compound & method & remark & gate electrode EWF [eV] \\
\hline
crystalline Mo3Ni on amorphous ZrO2 & r²SCAN & a learned potential made the glass; this method failed its lab check & 4.127 \\
crystalline MoRu on a-ZrO$_{2}$ & r²SCAN & a learned potential made the glass; this method failed its lab check & 4.098 \\
crystalline Ti on amorphous ZrO2 & r²SCAN & a learned potential made the glass; this method failed its lab check & 3.563 \\
largely disordered Al$_{3}$Os on a-HfO$_{2}$, with 2 O/nm² at the interface & r²SCAN & a learned potential made the glass; this method failed its lab check & 3.679 \\
crystalline Ir3W on amorphous HfO2 with 7 O/nm² between them & r²SCAN & a learned potential made the glass; this method failed its lab check & 5.648 \\
ScW on a-ZrO$_{2}$ & r²SCAN & a learned potential made the glass; this method failed a lab check: effective work function on HfO₂ & 3.628 \\
crystalline W$_{3}$Au on a-ZrO$_{2}$, with 4.5 O/nm² at the interface & r²SCAN & a learned potential made the glass; this method failed its lab check & 4.414 \\
crystalline PdZn on a-HfSiO$_{4}$ & r²SCAN & a learned potential made the glass; this method failed its lab check & 4.792 \\
CaLu on amorphous Al2O3 & r²SCAN & a learned potential made the glass; this method failed a lab check: effective work function on HfO₂ & 3.251 \\
crystalline Pt3Mo on amorphous Al2O3 with 4.5 O/nm² between them & r²SCAN & a learned potential made the glass; this method failed its lab check & 5.990 \\
Pb$_{3}$Bi on a-ZrO$_{2}$ & r²SCAN & a learned potential made the glass; this method failed a lab check: effective work function on HfO₂ & 4.177 \\
Pt$_{3}$Mo on a-ZrO$_{2}$ & r²SCAN & a learned potential made the glass; this method failed a lab check: effective work function on HfO₂ & 4.780 \\